First-principles data

DFT-r2SCAN predicts that Mg(OH)F (Pnma) (at 300 K) has a lattice thermal conductivity (κ_l) along [100] of 9.8 W/(m K), a κ_ph ∥ b of 20 W/(m K) and a lattice thermal conductivity along the c axis of 7.8 W/(m K).